Within HISS, the (110) surface of LaTeO4F (C2/m) (11.8 Å film) (remark: doubtful: it includes the strain energy of another functional's geometry) is found to have a surface energy σ of 0.51 J/m2.
A (110)-oriented surface of Co2ZnSi (Fm-3m) (t_film = 5.9 Å) was studied in PBEsol, where its surface energy σ equals 1.97 J/m2.
A (10-11)-oriented surface of Ir2CuAl4 (R-3m) (t_film = 10.8 Å) was studied in HSE06 (remark: doubtful: it includes the strain energy of another functional's geometry), where its surface energy σ equals 2.14 J/m2.
Within EAM (force field), a (10-10)-oriented surface of TiPdAl (P6_3/mmc) (t_film = 7.7 Å) is found to have a surface energy σ of 1.33 J/m2.
Within PET-OMAD-S (machine-learned potential), a (100)-oriented surface of CaY3Zr2N6 (C2/m) (t_film = 21.3 Å) is found to have a surface energy σ of 1.27 J/m2.
Within r2SCAN+SOC, a (110)-oriented surface of ordered Ta1.5Nb0.5Mo (P4/mmm) (t_film = 6.8 Å) (remark: doubtful: it includes the strain energy of another functional's geometry) is found to have a surface energy σ of 2.76 J/m2.
A (010)-oriented surface of TiCo (Pnma) (t_film = 12.2 Å) was studied in HSE06 (remark: doubtful: it includes the strain energy of another functional's geometry), where its surface energy σ equals 2.45 J/m2.
Within PET-OMat-S (machine-learned potential), a (001)-oriented surface of Sc5Sb4Se (Immm) (t_film = 10.1 Å) is found to have a surface energy σ of 1.00 J/m2.
A (100)-oriented surface of YCo2Ga2 (I4/mmm) (t_film = 8.0 Å) was studied in LDA (remark: doubtful: it includes the strain energy of another functional's geometry), where its surface energy σ equals 1.99 J/m2.
A (11-20)-oriented surface of BaSrPdGa (R3m) (t_film = 8.9 Å) was studied in MACE-MPA-0 (machine-learned potential), where its surface energy σ equals 0.46 J/m2.
Within r2SCAN+rVV10, the (010) surface of MgTi4N5 (Immm) (8.4 Å film) is found to have a surface energy σ of 1.62 J/m2.
Within N12-SX, the (010) surface of MgAg2SiSSe3 (Cm) (16.2 Å film) (remark: doubtful: it includes the strain energy of another functional's geometry) is found to have a surface energy σ of 0.34 J/m2.
A (0001)-oriented surface of Mg3Hf3Zr (P6_3/m) (t_film = 9.9 Å) was studied in r2SCAN, where its surface energy σ equals 1.37 J/m2.
The (001) surface of Ca2W2N5 (C2/m) (11.4 Å film) was studied in HSE06 (remark: doubtful: it includes the strain energy of another functional's geometry), where its surface energy σ equals 0.75 J/m2.
A (11-20)-oriented surface of BaGeOsO6 (P312) (t_film = 10.3 Å) was studied in vdW-DF3-opt1 (remark: doubtful: it includes the strain energy of another functional's geometry), where its surface energy σ equals 0.65 J/m2.
Within r2SCAN+SOC, a (100)-oriented surface of IrCu (C2/m) (t_film = 17.1 Å) is found to have a surface energy σ of 1.92 J/m2.